Simulation summary

compound  case  functional  remark  result
methylated amorphous SiO2 with 2.8 Si-CH3/nm² and 1.4 OH/nm² (model of SiOCH)  reaction C6H15OSi* + H* → C6H16OSi at a full inhibitor layer of butyl(dimethylamino)dimethylsilane (bound by SiMe2(nBu)(NMe2) + H* → SiC6H15* + C2H7N; 0.7 per nm²), slab cell with a surface area of 1.45 nm²  r2SCAN+rVV10  this method missed its lab check on layers' densities and losses; from a constrained structure, not a true saddle; one patch of a glass that a learned potential made; the products lie above the transition state; the saddle may be that of another motion; the slab may have a lower form  activation barrier 5.76 eV
amorphous InGaZnO4 quenched at 270 K/ps  H atom (neighbours In at 1.78 Å (which has 5 O), Zn at 1.89 Å (3 O); nearest O at 2.53 and 2.66 Å) at an O vacancy holding two H (charge 0; as two H on metals; the missing O was bonded to 2 In and 1 Ga; nearest metals Ga at 1.8 Å, In at 2.3 Å, Zn at 2.8 Å, In at 2.9 Å and Zn at 3.5 Å)  LAK on r2SCAN geometries  such values missed their lab check, which had only other elements; a learned potential made the glass; includes a lasting rearrangement of the glass  ²H quadrupolar coupling constant (C_Q) 0.064 MHz; asymmetry η_Q of the quadrupole coupling tensor 0.12
amorphous Al2O3 surface with an OH density of 7.2 nm⁻²  reaction [C8H17S]* + MoO2Cl2 → Cl* + [C8H17S]MoO2Cl at a full inhibitor layer of 1-octanethiol (bound by OctSH + OH* → C8H17S* + H2O; 4.5 per nm²), less one molecule per cell,, at a gas pressure of 10 Pa, in a 1.11 nm² simulation cell  transition-state theory on HSE06-D3(BJ)//r2SCAN+rVV10  not checked against measurements; from a constrained structure, not a true saddle; one patch of a glass that a learned potential made; the slab has a lower form; the true top may be higher; with estimated vibrations  log10(r_net / s⁻¹) per site at 250 °C, competing reactions neglected 2.6; log10(r_net / s⁻¹) per site at 400 °C, competing reactions neglected 3.2; log10(r_net / s⁻¹) per site at 550 °C, competing reactions neglected 3.0
the gas-phase dissociation MgCp(NHMe)⁺ → MgCp⁺ + NHMe  -  ωB97M-V//ωB97X-D3(BJ)  not checked against measurements  dissociation energy D_0 2.34 eV
Cl_O in amorphous In-Ga-Zn-O (In:Ga:Zn = 1:2:1)  oxygen position formerly bound to gallium (1.86 Å) and indium (2.06, 2.16 Å), electron chemical potential at the CBM, atomic references ½Cl2 and ½O2  r2SCAN  a learned potential made the glass; not checked against measurements; one site in one model; may include the glass's own relaxation  E_f (q = +1) 1.59 eV
initially bare TiN(100), after replacing 8.4 N per nm² by 3 F each  removal of one surface atom as TiF(g), 0.71 nm² cell  r2SCAN+rVV10  not checked against measurements; a rebuilt layer, which a real surface needn't reach; an upper bound  ΔE_rem (minimum over sites found, any ligands supplied by the surface) 5.14 eV
N2H4 on the Ru(0001) surface covered by one monolayer of H occupying fcc threefold hollows  molecular adsorption, coverage 0.99 nm⁻²  r2SCAN+rVV10  -  surface preparation energy (distortion to the adsorption geometry) 0.23 eV; energy cost of distorting the adsorbate from its free geometry to its adsorbed geometry 0.15 eV; interaction energy of the deformed adsorbate and surface -1.07 eV; dispersion component of the adsorption energy from the nonlocal correlation functional -0.27 eV; ΔZPE of adsorption 0.08 eV; highest adsorbate harmonic frequency 3513 cm⁻¹
gas-phase reaction MgCl(hmds) → MgCl + hmds  hmds: bis(trimethylsilyl)amido  PBE0-D3(BJ)  not checked against measurements  bond dissociation enthalpy at 298 K 379.1 kJ/mol; reaction entropy at a temperature of 298 K and a pressure of 1 bar 166 J/(mol K)